Computed values

AgNbO3 (R3c, rhombohedral)
functional: HSE06
enthalpy of formation: -1.94 eV/atom

β-GaS (P63/mmc)
functional: DD-RSH-CAM with spin-orbit coupling
calculated DD-RSH-CAM Eg(min. direct) − Eg(fundamental): 0.71 eV

Al2CTe (P41212, tetragonal)
functional: r²SCAN
shear modulus of elasticity: 42.5 GPa
Young's modulus E: 110 GPa

ZnBeSe2 (R3m, rhombohedral), temperature: 300, mass of: Be, mass: 24.3
functional: Boltzmann equation in r²SCAN+rVV10, with Be's mass set to 24.3
average lattice thermal conductivity at 300 K (BTE, r2SCAN) with the atomic mass of one element changed: 18.66 W m⁻¹ K⁻¹
largest principal value of the r2SCAN BTE lattice thermal conductivity tensor at 300 K with the mass of one element artificially altered: 19.53 W m⁻¹ K⁻¹
lattice thermal conductivity along the least conductive direction at 300 K (BTE, r2SCAN, one element's atomic mass modified): 16.92 W m⁻¹ K⁻¹
lattice thermal conductivity anisotropy κ_max/κ_min at 300 K with one element's mass changed (BTE, r2SCAN): 1.15
κ_lat (avg., isotopically pure, 300 K, r2SCAN-BTE, mass of one element modified): 20.05 W m⁻¹ K⁻¹
r²SCAN BTE mode-averaged phonon linewidth normalized by frequency at 300 K with mass substitution on one element: 0.64 %